Simulation summary

a-SiO$_{2}$ with a surface OH coverage of 4.1 per nm², (cyclopentadienyl)trimethoxohafnium adsorbed, 1.45 nm² supercell, gas pressure 10 Pa | transition-state theory on r2SCAN+rVV10 (remark: not checked against measurements; one patch of a glass that a learned potential made; the slab has a lower form) | log₁₀ of the equilibrium fractional surface coverage of the undissociated molecule at 250 °C, reactions excluded -5.0